Computed values

CCSD(T) with measured sublimation enthalpies run on reaction Ir(C2H4)2Cp(g) + 49/4 O2(g) → Ir(s) + 9 CO2(g) + 13/2 H2O(g) finished: reaction enthalpy ΔH at T = 298 K = -55.60 eV
CCSD(T) with measured sublimation enthalpies and rev-vdW-DF2's formation energy of the solid run on the reaction MoO2Br2(g) + 5 SiH3N(CH3)2(g) → MoSi2(s) + 5 CH3NCH2(g) + SiBr2(g) + 2 SiO(g) + 10 H2(g) finished: reaction enthalpy ΔH at T = 298 K = 6.84 eV
ωB97M(2) with measured sublimation enthalpies run on the reaction Ru(dmbd)(CO)3(g) + H2(g) → Ru(s) + 3 C2H4(g) + 3 CO(g), dmbd: 2,3-dimethylbutadiene (remark: the same calculation in ωB97M-V missed its lab check) finished: reaction enthalpy ΔH at T = 298 K = 3.52 eV
ωB97M(2) with measured sublimation enthalpies run on the reaction MoH2Cp2(g) + 10 H2O2(g) → Mo(s) + 10 CO2(g) + 16 H2(g) (remark: the same calculation in ωB97M-V missed its lab check) finished: reaction enthalpy ΔH at T = 298 K = -29.44 eV
ωB97M-V with measured sublimation enthalpies and rev-vdW-DF2's formation energy of the solid run on the reaction 2 Ni(iPr-dad)2(g) + 1/2 Si2Cl6(g) → Ni2Si(s) + 2 iPr-dad(g) + 2 CH3CHCH2(g) + 2 CH2CCH2(g) + 4 HCN(g) + 5/2 H2(g) + 3 HCl(g), iPr-dad: 1,4-diisopropyl-1,4-diazabutadiene (remark: this method missed its lab check) finished: reaction enthalpy ΔH at T = 298 K = 10.47 eV
ωB97M-V with measured sublimation enthalpies run on the reaction 1/2 [RhCl(PF3)2]2(g) → Rh(s) + 2 PF3(g) + Cl(g) (remark: this method missed its lab check) finished: reaction enthalpy ΔH at T = 298 K = 2.84 eV
ωB97M(2) with measured sublimation enthalpies and rev-vdW-DF2's formation energy of the solid run on the reaction NbCp(CO)4(g) + 2 SiH4(g) → NbSi2(s) + 5/2 C2H2(g) + 4 CO(g) + 4 H2(g) (remark: the same calculation in ωB97M-V missed its lab check) finished: reaction enthalpy ΔH at T = 298 K = 5.25 eV
ωB97M-V with measured sublimation enthalpies and rev-vdW-DF2's formation energy of the solid run on reaction 13/3 Al(C2H5)3(g) + TiBr4(g) → Al3Ti(s) + 4/3 AlBr3(g) + 13 C2H4(g) + 13/2 H2(g) (remark: this method missed its lab check) finished: reaction enthalpy ΔH at T = 298 K = 8.87 eV
ωB97M-V with measured sublimation enthalpies and rev-vdW-DF2's formation energy of the solid run on reaction Ti(C6H6)2(g) + Si2Cl6(g) + 3 H2(g) → TiSi2(s) + 2 C6H6(g) + 6 HCl(g) (remark: this method missed its lab check) finished: reaction enthalpy ΔH at T = 298 K = 1.87 eV
CCSD(T) with measured sublimation enthalpies and rev-vdW-DF2's formation energy of the solid run on reaction Ni(tmeda)Cl2(g) + 3 SiH3N(CH3)2(g) → NiSi2(s) + tmeda(g) + 3 HN(CH3)2(g) + SiCl2(g) + 3 H2(g), tmeda: tetramethylethylenediamine finished: reaction enthalpy ΔH at T = 298 K = 0.90 eV
ωB97M(2) with measured sublimation enthalpies and rev-vdW-DF2's formation energy of the solid run on reaction Al(CH3CH(CH2)CH3)3(g) + Rh(CH2CHCH2)3(g) → RhAl(s) + 3 CH3C(CH2)CH3(g) + 3 CH2CCH2(g) + 3 H2(g) (remark: the same calculation in ωB97M-V missed its lab check) finished: reaction enthalpy ΔH at T = 298 K = 3.63 eV
ωB97M(2) with measured sublimation enthalpies and rev-vdW-DF2's formation energy of the solid run on reaction WBr5(g) + 3/2 Si3H8(g) → WSi2(s) + 5/2 SiBr2(g) + 6 H2(g) (remark: the same calculation in ωB97M-V missed its lab check) finished: reaction enthalpy ΔH at T = 298 K = -1.29 eV
ωB97M(2) with measured sublimation enthalpies and rev-vdW-DF2's formation energy of the solid run on reaction Ru(acac)3(g) + SiH4(g) → RuSi(s) + 3 CH3CHO(g) + 3 C2H4(g) + 3 CO(g) + 1/2 H2(g), acac: acetylacetonate (remark: the same calculation in ωB97M-V missed its lab check) finished: reaction enthalpy ΔH at T = 298 K = 2.86 eV
ωB97M(2) with measured sublimation enthalpies and rev-vdW-DF2's formation energy of the solid run on reaction 9 AlH3(N(CH3)3)(g) + 2 Co(CO)3(NO)(g) → Co2Al9(s) + 9 N(CH3)3(g) + 6 CO(g) + 23/2 H2(g) + N2(g) + 2 H2O(g) (remark: the same calculation in ωB97M-V missed its lab check) finished: reaction enthalpy ΔH at T = 298 K = -0.41 eV
ωB97M-V with measured sublimation enthalpies and rev-vdW-DF2's formation energy of the solid run on reaction Co(acac)3(g) + Al(C2H5)3(g) → CoAl(s) + 15/2 C2H4(g) + 6 CO(g) + 3 H2(g), acac: acetylacetonate (remark: this method missed its lab check) finished: reaction enthalpy ΔH at T = 298 K = 8.99 eV
ωB97M-V with measured sublimation enthalpies and rev-vdW-DF2's formation energy of the solid run on reaction 1/2 [CoCl2]2(g) + Si3H8(g) → CoSi2(s) + SiCl2(g) + 4 H2(g) (remark: this method missed its lab check) finished: reaction enthalpy ΔH at T = 298 K = -2.44 eV
ωB97M-V with measured sublimation enthalpies and rev-vdW-DF2's formation energy of the solid run on reaction 2 Co(Me-amd)2(g) + SiH2Cl2(g) → Co2Si(s) + 2 HMe-amd(g) + 2 CH3NCNCH3(g) + C2H4(g) + 2 HCl(g), HMe-amd: N,N'-dimethylacetamidine, Me-amd: N,N'-dimethylacetamidinate (remark: this method missed its lab check) finished: reaction enthalpy ΔH at T = 298 K = 1.09 eV
ωB97M-V with measured sublimation enthalpies and rev-vdW-DF2's formation energy of the solid run on reaction 1/2 [NiCl2]2(g) + 1/2 Si3H8(g) → NiSi(s) + 1/2 SiCl4(g) + 2 H2(g) (remark: this method missed its lab check) finished: reaction enthalpy ΔH at T = 298 K = -3.50 eV
ωB97M-V with measured sublimation enthalpies and rev-vdW-DF2's formation energy of the solid run on the reaction TiBr4(g) + 7/3 Al(CH3)2Cl(g) + 7/2 H2(g) → TiAl(s) + 4/3 AlBr3(g) + 14/3 CH4(g) + 7/3 HCl(g) (remark: this method missed its lab check) finished: reaction enthalpy ΔH at T = 298 K = -1.06 eV